{"compound": "KNaGdTaO5", "space_group": "P4/nmm", "system": "S substituting for O (4-fold site), 1 in 20", "method": "DFT-PBEsol", "calculated maximum bandgap in the neighbourhood of the Fermi energy [eV]": 2.615, "calculated ε(lowest unoccupied) − ε(highest occupied) [eV]": 2.615}
{"compound": "AuBaGe", "system": "film, in (11-20) orientation,, around 9 Å in thickness, indices relative to the ordered structure's axes, outermost Ba exchanged for La", "method": "DFT-r2SCAN", "electronic density of states near the Fermi level (within about 0.2 eV) [states/eV per atom]": 0.675}
{"compound": "AlGaS3", "space_group": "Pnma, no. 62", "method": "DFT-PBEsol", "calculated Eg^dir [eV]": 2.728}
{"compound": "WTaSi4", "space_group": "C2/m, no. 12", "system": "Ge substitutional on Si (GeSi) (next to 5 Si, 4 Ta and 1 W), sublattice concentration 1/24", "method": "TM", "electronic density of states near the Fermi level (within about 0.4 eV) [states/eV per atom]": 0.246}